Simulation summary

cubic CoSi2 in Fm-3m, Cu diffusing by the vacancy mechanism, on the Co sublattice, in a pair with one Co vacancy | PBEsol on r2SCAN geometries (remark: the same calculation in r2SCAN missed its lab check; an upper bound) | extrinsic diffusion activation energy (fixed vacancy concentration) 2.69 eV